DFT results

In5NAsPSb2 (Pm, #6); DFT (PBEsol) (remark: doubtful: the cell and its end members may not have kept one structure); E_mix (ref. In5NP2Sb2 and In5NAs2Sb2, both R3m): 0.548 meV per atom